- Si(100)-(2×1), with one OH and one H on each dimer, and every OH on the same side of the row, band of the Hf-O stretch of O bonded to Hf and Si (mixed with the motion of the slab's own bonds; Si-O stretch of O bonded to Hf and Si; one mode per cell) at the reacting site after the step O-H* + HfCl4 → O-HfCl3* + HCl, 1.2 nm² cell: DFT-PBEsol (remark: not checked against measurements; the product may have lower forms; less sure, as it couples to atoms that were held; rough, from few k-points) infrared intensity (per cell, summed over both in-plane directions) 29 km/mol